First-principles data

| Compound | Symmetry | Functional | G-modulus [GPa] | Modulus of elasticity in tension [GPa] |
|---|---|---|---|---|
| NiPt<sub>7</sub>Si<sub>8</sub> | Pm | r2SCAN | 79 | 207 |
| ilmenite-type O<sub>3</sub>TiZn | R-3 | r2SCAN | 63 | 170 |
| C<sub>3</sub>ReW<sub>2</sub> | P-62c | r2SCAN | 304 | 734 |
| NiV2O6 | C2/c | r2SCAN+U | 36 | 92 |
| Ba2Te7O16 | P1 | r2SCAN | 12 | 31 |
| As<sub>2</sub>Ga<sub>2</sub>MgS<sub>2</sub>Te<sub>2</sub> | R-3m | r2SCAN+rVV10 | 20 | 51 |
| LiO<sub>2</sub> | R-3m | r2SCAN | 38 | 95 |
| Au<sub>4</sub>Nb | I4/m | r2SCAN | 40 | 110 |
| BGeNi<sub>6</sub>Si | P-6 | r2SCAN | 81 | 216 |
| As<sub>2</sub>Na<sub>2</sub>Th | P-3m1 | r2SCAN+rVV10 | 30 | 75 |
| B<sub>7</sub>BeMg<sub>4</sub> | P-6m2 | r2SCAN | 95 | 231 |
| Al<sub>2</sub>C<sub>2</sub>Sr | P-3m1 | r2SCAN | 108 | 250 |
| stannite Cu<sub>2</sub>SiTe<sub>4</sub>Zn | I-42m | r2SCAN | 28 | 72 |
| Cd<sub>3</sub>SSe<sub>2</sub> | Cc | r2SCAN+rVV10 | 15 | 41 |
| AsInPt<sub>2</sub> | P-6m2 | r2SCAN+rVV10 | 32 | 91 |
| O<sub>6</sub>PbSn<sub>2</sub> | Pbcn | r2SCAN | 74 | 194 |
| AlO<sub>19</sub>Sb<sub>7</sub> | C2 | r2SCAN | 90 | 229 |
| O<sub>15</sub>SnTi<sub>4</sub>V<sub>2</sub> | C2/c | r2SCAN+U | 92 | 234 |
| Mo<sub>8</sub>NO<sub>15</sub> | P-1 | r2SCAN | 129 | 336 |
| BiHgMg<sub>2</sub>Na<sub>7</sub>O<sub>12</sub>Te | C2 | r2SCAN | 52 | 130 |
| Ga<sub>2</sub>HgO<sub>4</sub> | Fd-3m | r2SCAN | 50 | 137 |
| CHf<sub>2</sub>In MAX phase | - | r2SCAN | 102 | 246 |
| CoV | Pm-3m | r2SCAN | 103 | 267 |
| Bi<sub>2</sub>Mg<sub>5</sub>Sb<sub>8</sub> | I4<sub>1</sub>22 | r2SCAN+rVV10 | 14 | 36 |